{"formula": "Ba2SrBi6Ta6O27(110) slab", "sg": "Immm", "xc": "DFT-r2SCAN", "surface formation energy [J/m2]": 1.0}